Computed values

WC predicts that Hf₂Ge (I4/mcm, no. 140) (-3% uniaxial strain along [110]) (remark: doubtful) has a density of states within about 0.2 eV of the Fermi energy of 0.413 states/eV per atom.

DD-r2SCANH predicts that orthorhombic BeSiN₂ (-1.5% biaxial strain in the (010) plane, other dimensions held) has a computed band gap of 7.43 eV.

HSE06+D3 gives SiSSe (P2₁/c, no. 14) a computed band gap of 3.89 eV.

optPBE-vdW predicts that MnFe₂Si (Pm-3m, no. 221) (remark: not the ground state; doubtful: it includes the strain energy of another functional's geometry) has a heat of formation of -0.19 eV/atom.

r2SCAN gives GdPd₂Si₂ (I4/mmm, no. 139) (-4.5% uniaxial strain along [001]) an atomic volume of 17.1 Å3/atom.

BEEF-vdW gives In₂SnC (P6₃/mmc, no. 194) a density of states within about 0.2 eV of the Fermi energy of 0.342 states/eV per atom.

PBEsol predicts that V₂Pt₃ (I4/mmm, no. 139) has a heat of formation of -0.57 eV/atom.

r2SCAN+D3(BJ) gives Sr3Ga3Ge2TaO14 (P321) (+3% biaxial strain in the (0001) plane) an electron effective mass m* of 0.42 m_e.

vdW-DF2 gives SrZnO₂ (R-3m, no. 166) a heat of formation of -2.43 eV/atom.

PBEsol gives thortveitite-type In₂Si₂O₇ (+1% uniaxial strain along [001]) a longest Si–X distance (X = first-shell neighbor) of 1.648 Å and a mean strain normal to the load axis of -0.345 %.

PBEsol gives AlBiO₃ (C2/m, no. 12) (+1% biaxial strain in the (001) plane) a strong-absorption onset (α = 10 μm⁻¹) of 3.171 eV, a reflectivity at 589 nm of 19.79 %, an optical constant n at 589 nm of 2.603, a k at 589 nm of 0.000, an optical constant n at 193 nm of 1.994 and a k at 193 nm of 1.524.

B3PW91 gives Cu₄I₃Cl (P-43m, no. 215) (remark: doubtful: differences from other cells or methods may come from unequal k-meshes, smearings or other settings) a computed lowest direct band-gap energy E_dir of 2.578 eV.